DFT results

| formula | space group | case | method | remark | result | experiment |
|---|---|---|---|---|---|---|
| SrLi2O2 | I4_1/amd, tetragonal | - | DFT-PBEsol | doubtful | hole effective mass (harmonic mean over directions) 1.666 mₑ | - |
| W2MoS5Te | Cm | - | rVV10 | doubtful | me* 0.71 mₑ | - |
| Ir2PbGe | P-6m2, hexagonal | - | HISS | - | highest Γ-point phonon frequency of the simulation cell 219.4 cm⁻¹; excess enthalpy over a mechanical mixture of P63/mmc IrPb and P63/mmc IrGe 71.87 meV per atom | - |
| Y3GeS2 | P-3m1, trigonal | - | PET-OMAD-S (machine-learned potential) | - | E_f -1.77 eV atom⁻¹ | - |
| ZrNbAl2Ga2 | Imm2, orthorhombic | - | DFT-HSE06 | - | K0 137 GPa | - |
| MgNbPt2 | P4/mmm | - | DFT-PBEsol | doubtful | DOS near EF (about ±0.2 eV) 0.403 states/eV per atom; mean carrier speed at the Fermi energy 5.907 10⁵ m/s | - |
| Hf2NbNi6Ga3 | Immm, orthorhombic | - | DFT-PBEsol | doubtful: the cell and its end members may not have kept one structure | excess enthalpy over a mechanical mixture of Fm-3m NbNi2Ga and Fm-3m HfNi2Ga -4.985 meV per atom | - |
| InSbSeTe2 | C2/m, monoclinic | keeping the BiSbSeTe2 lattice | r2SCAN+D3(BJ) | - | calculated direct band gap 0.234 eV | - |
| CaO2 (calcium peroxide) | Cmcm, orthorhombic | - | PET-OMat-S (machine-learned potential) | - | cell volume per atom 14.6 Å3/atom | - |
| In2AlGaS2Se2 | Pm | - | rVV10 | - | hole effective mass (harmonic mean over directions) 0.212 mₑ; Hill-averaged shear modulus GH 16.11 GPa; isotropic Young's modulus in the Voigt–Reuss–Hill (VRH) scheme 41.30 GPa; highest Γ-point phonon frequency of the simulation cell 367.9 cm⁻¹; excess enthalpy over a mechanical mixture of Pm InGaSSe and Pm InAlSSe 4.907 meV per atom; ν_VRH 0.282 | - |
| Sr2Ca2SbBiO | I4mm | -1% uniaxial strain along [001] | DFT-r2SCAN | - | mean ε_trans 0.187 % | - |
| TiMoCu | P4/nmm, tetragonal | - | SCAN | - | DOS near EF (about ±0.2 eV) 0.482 states/eV per atom | - |
| Zn2SiO4 | Fd-3m | - | DFT-r2SCAN | - | E_f -2.16 eV atom⁻¹ | Zn2SiO4 (willemite, R-3): formation enthalpy -1584 kJ/mol (298 K) |
| InAu2AsS4 | P1, triclinic | under 6 GPa pressure | DFT-PBEsol | - | volume change -19.50 % | - |
| Mg3Zr | Cmmm | - | DFT-r2SCAN | - | cell volume per atom 22.3 Å3/atom | - |
| TaVCo2Sb2 | P-4m2, tetragonal | - | rSCAN | doubtful: it includes the strain energy of another functional's geometry | E_f -0.22 eV atom⁻¹ | - |